First-principles data

indium gallium zinc oxide (P2/m), Pt at the Ga position (Pt_Ga), Ga and Zn ordered in rows, charge +2, spin 1/2, about C1 symmetry, nucleus: Ga with 5 O at 1.85 to 2.17 Å, 3.42 Å from the atom with the most spin; HSE06; quadrupole coupling eQVzz/h of ⁶⁹Ga: 22.4 MHz; field-gradient asymmetry η: 0.89; net spin on the atom (in its Voronoi cell): 0.008 electrons; net s spin on the atom (in its PAW sphere): 0.001 electrons; net p spin on the atom (in its PAW sphere): 0.006 electrons; net d spin on the atom (in its PAW sphere): 0.005 electrons